{"formula": "Cd2Bi2Se5", "sg": "P-3m1", "xc": "rev-vdW-DF2", "remark": "doubtful: the gap is so narrow that the bands may be inverted", "m_h* (harmonic average over directions) [m0]": 0.268}